Calculated properties

compound  symmetry  system  experimental value  method  remark  magnetic moment [μB/atom]
monoclinic ordered MoVS₃.₅Se₀.₅  #6  -2% uniaxial strain along [001]  -  r²SCAN+rVV10  -  0.2
rhombohedral ordered Ta₀.₅Nb₀.₅MnRu₂  #166  -  -  DFT-PBEsol  -  1.0
cubic nickel titanium fluoride NiTiF₆  #225  on the lattice of NiZrF6  -  WC  -  0.2
Ni4TiGeO8  F-43m  -  -  HSE03  -  0.6
RuMnCl6  -  sheet  -  DFT-PBEsol  doubtful  0.4
hexagonal Ba₂Mn₂Sb₂O  #194  -  -  HSEsol  not the ground state  1.4
MnCr2S4  C2/m  -1.2% uniaxial strain along [010]  unstrained MnCr2S4 (spinel, Fd-3m): saturation moment per atom 0.171 μB (1.5 K, extrapolated to zero field, magnetization)  PW91+U  -  0.1
MnFe2Ni9  Cmmm  +1.5% biaxial strain in the (100) plane  -  LAK  -  1.4
MnMgSSe  -  2D sheet, on the lattice of MnFeSSe  -  hybrid DFT (HSE06)  -  1.2
monoclinic CaCo₂Si₄O₁₂  #5  -  -  r²SCAN+rVV10  -  0.4
tetragonal barium manganese iron oxide Ba₂MnFeO₆  #123  -  -  DFT-PBE  -  0.7
tetragonal Mn₂Al₂PbSn intermetallic  #99  -  -  DFT (LDA)  -  0.5
tetragonal nickel oxide NiO  #129  -  -  LDA+U  -  0.9
rutile-type MnF₂  -  +3.6% biaxial strain in the (001) plane  -  PBE+U  not the ground state  1.7
orthorhombic vanadium oxide VO₂  #74  -  -  DFT-PBEsol  -  0.3
Cs2CuCoF6  Fm-3m  -  -  TPSS  -  0.4
orthorhombic chromium tantalum oxide CrTaO₄  #65  -2% biaxial strain in the (001) plane  -  DFT-PBEsol  -  0.5
trigonal RhPt₂Ni intermetallic  #156  on the lattice of CoPt2Ni  -  LAK  -  0.8
orthorhombic niobium tungsten vanadium oxide Nb₂WVO₈  #47  -  -  DFT (r2SCAN)  -  0.2
hexagonal ReWS₂Se₂  #187  -  -  vdW-DF  -  0.0
hexagonal chromium titanium nitride CrTiN₂  #194  -  -  DFT (r2SCAN)  -  0.5
tetragonal strontium hafnium manganese oxide Sr₃HfMn₂O₉  #99  -  -  LDA+U  -  0.0
orthorhombic niobium vanadium oxide NbVO₄  #65  -  -  DFT-PBEsol  -  0.3
cubic cobalt fluoride CoF₃  #221  -  -  DFT (r2SCAN)  -  1.0
HoAs  Fm-3m  -  -  DFT-PBE  not the ground state  1.9
CaCu5-type ThCo₅  -  -  saturation moment per atom 0.783 μB (0 K)  DFT (r2SCAN)  -  1.1
monoclinic sodium lithium chromium oxide Na₂LiCr₆O₁₃  #12  -  -  PBE+U  -  0.6
siderite (FeCO₃)  -  +2% biaxial strain in the (11-20) plane  -  DFT (r2SCAN)  -  0.8
MoTeO4  Cmmm  -  -  TPSS  -  0.3
rhombohedral manganese tungsten fluoride MnWF₆  #148  -  -  PW91  -  0.4
W8CoCuSi2  P422  -  -  DFT-PBEsol  -  0.0
Fe3PtNi3  R3m  +2.4% biaxial strain in the (0001) plane  -  DFT (r2SCAN)  -  1.6